Computed values

At the OFR2 level, a neutral oxygen monovacancy in Na2Pd3O4 (space group Immm, orthorhombic) (36-site supercell, all Δμ = 0 relative to the elemental phases) (remark: doubtful: it includes the strain energy of another functional's geometry) shows an E_form of 3.1 eV.
According to DFT (PBEsol), a neutral lanthanum monovacancy in La2Rh2Au (space group Cmmm, orthorhombic) (25-site supercell, all Δμ = 0 relative to the elemental phases) has an E_form of 3.9 eV.
According to r2SCAN meta-GGA, a neutral palladium monovacancy (site 2 of 5) in MnPd14Cu (space group P4/mmm, tetragonal) (32-site supercell, all Δμ = 0 relative to the elemental phases) has an E_form of 1.1 eV.
At the DFT (PBEsol) level, neutral antisite cobalt on the niobium sublattice in NbCo7 (space group Fm-3m, cubic) (32-atom simulation cell, Nb-rich chemical potentials) shows an E_form of 0.2 eV.
According to DFT (PBEsol), a neutral niobium monovacancy (site 3 of 4) in TiNb15 (space group Pm-3m, cubic) (32-atom simulation cell, Ti-rich chemical potentials) has an E_form of 2.6 eV.
At the DFT-LDA level, a neutral lithium interstitial defect in Pb5CdS3Se3 (space group Pmm2, orthorhombic) (24-site supercell, all Δμ = 0 relative to the elemental phases) (remark: doubtful: it includes the strain energy of another functional's geometry) shows an E_form of -0.7 eV.
At the DFT (PBEsol) level, a neutral fluorine interstitial defect in Ba2H3I (space group P-3m1, trigonal) (24-site supercell, all Δμ = 0 relative to the elemental phases) shows an E_form of -2.7 eV.
At the r2SCAN meta-GGA level, a neutral carbon monovacancy (site 2 of 3) in HfZrCN (space group P3m1, trigonal) (36-site supercell, all Δμ = 0 relative to the elemental phases) shows an E_form of 2.2 eV.